Simulation summary

gas-phase reaction WEtCl5 → WCl5 + Et
functional: PBE0-D3(BJ)
W-C internuclear distance to the outgoing ligand in the undissociated reactant: 2.138 Å
total Mayer-Wiberg bond order to the leaving ligand: 0.85
relaxed force constant of the bond that breaks: 154 N/m
sum of Bader atomic charges over the leaving ligand in the reactant: -0.16 e
De (frozen fragment geometries): 229 kJ/mol

gas-phase reaction W(CO)5(NCMe) → W(CO)4(NCMe) + CO, NCMe: acetonitrile
functional: PBE0-D3(BJ)
W-C internuclear distance to the outgoing ligand in the undissociated reactant: 2.039 Å
total Mayer-Wiberg bond order to the leaving ligand: 0.85
relaxed force constant of the bond that breaks: 242 N/m
sum of Bader atomic charges over the leaving ligand in the reactant: -0.30 e
De (frozen fragment geometries): 219 kJ/mol